DFT results

[DD-PBE0] H interstitial in an amorphous In-Sn mixed oxide (In:Sn = 9:1 by moles of metal) (remark: a learned potential made the glass; not checked against measurements; some of its traps are shallow in r2SCAN, and may ionise in a larger cell): std. dev. over samples of the +1/-1 transition energy level, most stable site for each charge = 0.06 eV